DFT results

* hexagonal LiBr (P6₃/mmc), biaxially strained by -1% in the (101̄0) plane: GGA-PBE static k value 13.1 [observed: unstrained LiBr (Fm-3m): static permittivity 13.33]
* tetragonal NaSbO₂ (P4mm), biaxially strained by -2% in the (110) plane: GGA-PBEsol (remark: doubtful) static k value 17.3
* rhombohedral Cu₃TeS₃Cl (R3m): GGA-PBE (remark: doubtful) static k value 13.5
* orthorhombic SnGeSi₂O₈ (Immm), sheared by +3% between the [001] and [100] axes: GGA-PBEsol static k value 14.4
* tetragonal ZrGeO₄ (I4̄m2), at p = 4 GPa: GGA-PBEsol static k value 12.5
* Pb3HfZr2O9 (P3m1), +1.5% biaxial strain in the (0001) plane: GGA-PBEsol static k value 49.8
* K2NaCl3 (P-3m1), -2.4% biaxial strain in the (0001) plane: GGA-PBE static k value 5.7
* rhombohedral ordered Ga₀.₅Al₀.₅N (R3̄m), at p = 12 GPa: GGA-PBEsol static k value 24.0
* cubic ordered Ga₀.₂₅Al₀.₇₅N (P4̄3m), biaxially strained by -2% in the (001) plane: GGA-PBEsol static k value 8.7
* AlAs, uniaxial strain ε = -2% along [111]: GGA-PBE static k value 11.5 [observed: unstrained AlAs (zincblende, F-43m): static permittivity 10.1 (298 K)]
* AlSb (F-43m): PBE+D3(BJ) static k value 12.9 [observed: static permittivity 11.5]
* tetragonal CaPbTi₂O₆ (P4mm): GGA-PBEsol static k value 77.4 [observed: Ca0.50Pb0.50TiO3 (alloy): static permittivity 525 (298 K, approximate, ~80 nm thick polycrystalline film)]
* wurtzite LiCl: GGA-PBE static k value 4.8 [observed: LiCl (Fm-3m): static permittivity 11.05 (298 K, at 2 MHz)]
* 2H-SiC (P6₃mc), biaxially strained by +1% in the (0001) plane: GGA-PBEsol static k value 10.7 [observed: unstrained SiC (phase not stated): static permittivity 10.03]
* ZnIn2Se4 (I-4), +0.75% biaxial strain in the (001) plane: r²SCAN static k value 10.1
* tetragonal LaCuOSe (P4/nmm), biaxially strained by -1.6% in the (001) plane: GGA-PBEsol static k value 19.2
* trigonal ordered Ge₀.₅Si₀.₅C (P3m1): GGA-PBEsol static k value 10.8
* half-Heusler HfPtGe (F-43m): GGA-PBEsol static k value 20.4
* Li8PbO6 (R-3): GGA-PBEsol static k value 12.4
* MgCdSSe (R3m): GGA-PBEsol static k value 8.4
* defect chalcopyrite HgAl₂Se₄, biaxially strained by -3% in the (110) plane: GGA-PBEsol (remark: doubtful) static k value 11.6
* NaCl-type NaI: GGA-PBEsol static k value 7.3 [observed: static permittivity 7.26 (NaCl type, infrared reflectivity oscillator fit)]
* AlN: GGA-PBE static k value 8.8 [observed: static permittivity 8.5 (wurtzite, 300 K)]
* zinc-blende BeSe (F-43m): GGA-PBEsol static k value 7.7